{"formula": "intermetallic SrIrIn3Ga", "sg": "Pmma, orthorhombic", "xc": "r²SCAN", "E_f [eV per atom]": -0.54}
{"formula": "intermetallic ZrTiAgAu", "sg": "P4mm, tetragonal", "xc": "r²SCAN", "E_f [eV per atom]": -0.30}
{"formula": "vanadium indium gallium nitride V4InGaN2", "sg": "P-6m2, hexagonal", "xc": "r²SCAN", "E_f [eV per atom]": -0.78}
{"formula": "YSi4B18C", "sg": "C2/m, monoclinic", "xc": "r²SCAN", "E_f [eV per atom]": -0.23}
{"formula": "Sr2Ca6Mn7FeO24", "sg": "Amm2, orthorhombic", "xc": "r2SCAN+U", "E_f [eV per atom]": -2.46}
{"formula": "intermetallic Ba8Ag3Au", "sg": "R-3m, rhombohedral", "xc": "r2SCAN+rVV10", "E_f [eV per atom]": -0.20}
{"formula": "lanthanum molybdenum nitride La3Mo2N6", "sg": "I4/mmm, tetragonal", "xc": "r²SCAN", "E_f [eV per atom]": -1.25}
{"formula": "intermetallic FePd4CuGa2", "sg": "P4/mmm, tetragonal", "xc": "r²SCAN", "E_f [eV per atom]": -0.43}
{"formula": "intermetallic Ta4CoNi", "sg": "I422, tetragonal", "xc": "r²SCAN", "E_f [eV per atom]": -0.22}
{"formula": "potassium platinum silver hydride KPtAgH6", "sg": "P312, trigonal", "xc": "r²SCAN", "E_f [eV per atom]": -0.20}
{"formula": "intermetallic Ru2ZnSn", "sg": "Fm-3m, cubic", "xc": "r²SCAN", "E_f [eV per atom]": -0.06}
{"formula": "Tl2Ra2Cu2HgO8", "sg": "I4mm, tetragonal", "xc": "r2SCAN+U", "E_f [eV per atom]": -1.32}
{"formula": "strontium calcium lead chloride SrCaPbCl6", "sg": "P42nm, tetragonal", "xc": "r2SCAN+rVV10", "E_f [eV per atom]": -2.34}
{"formula": "zeolite Li-A(BW) (LiAlSiO4·H2O)", "xc": "r²SCAN", "E_f [eV per atom]": -2.44}
{"formula": "intermetallic RhAuSn2", "sg": "P-3m1, trigonal", "xc": "r²SCAN", "E_f [eV per atom]": -0.34}
{"formula": "intermetallic Nb2ZnIn", "sg": "I4/mmm, tetragonal", "xc": "r²SCAN", "E_f [eV per atom]": -0.10}
{"formula": "Ca2Pt2Cu", "sg": "C2/c", "xc": "r²SCAN", "E_f [eV per atom]": -0.80}
{"formula": "ScZr2Co9", "sg": "R-3m", "xc": "r²SCAN", "E_f [eV per atom]": -0.17}
{"formula": "PtCrTaO6", "sg": "P42nm", "xc": "r2SCAN+U", "E_f [eV per atom]": -2.14}
{"formula": "barium zinc silicide Ba2Zn5Si3", "sg": "P4mm, tetragonal", "xc": "r²SCAN", "E_f [eV per atom]": -0.32}
{"formula": "intermetallic LaY5Rh6", "sg": "Immm, orthorhombic", "xc": "r²SCAN", "E_f [eV per atom]": -0.82}
{"formula": "ZrPd2Pt5", "sg": "Fmmm", "xc": "r²SCAN", "E_f [eV per atom]": -0.56}
{"formula": "cesium potassium thallium antimonide Cs2KTlSb2", "sg": "Ibam, orthorhombic", "xc": "r2SCAN+rVV10", "E_f [eV per atom]": -0.53}
{"formula": "Hf6In5Sb", "sg": "Cmmm", "xc": "r²SCAN", "E_f [eV per atom]": -0.25}